First-principles data

- HfTi3C2S3 [R3m]: r²SCAN (remark: the magnetic order is undecided) net magnetization 0.04 Bohr magnetons per atom
- ZnGeO3 [C2/m]: r²SCAN net magnetization 0.00 Bohr magnetons per atom
- In15IrV15SbO64 [P1]: r²SCAN net magnetization 0.00 Bohr magnetons per atom
- potassium bismuth titanium oxide (KBiTiO4) [P2_1/c]: r2SCAN+rVV10 net magnetization 0.00 Bohr magnetons per atom
- lanthanum cobalt silicide (LaCoSi) [P2_13]: r²SCAN net magnetization 0.00 Bohr magnetons per atom
- Ag8B8GdHg14LiSe32 [P-4]: r2SCAN+rVV10 (remark: the magnetic order is undecided) net magnetization 0.11 Bohr magnetons per atom
- silver copper tantalum telluride (AgCu2TaTe4) [P-42m]: r²SCAN net magnetization 0.00 Bohr magnetons per atom
- Pd-Al compound Pd3Al4 [R-3m]: r²SCAN net magnetization 0.00 Bohr magnetons per atom
- Li2CuSbS4 [I-42m]: r²SCAN net magnetization 0.00 Bohr magnetons per atom
- barium silver tin sulfide (BaAg2SnS4) [I222]: r2SCAN+rVV10 net magnetization 0.00 Bohr magnetons per atom
- BHg23LiMg7S32 [P1]: HSEsol net magnetization 0.00 Bohr magnetons per atom
- sodium tantalum tungsten nitride (NaTaW2N4) [P6_3/mmc]: r2SCAN+rVV10 net magnetization 0.00 Bohr magnetons per atom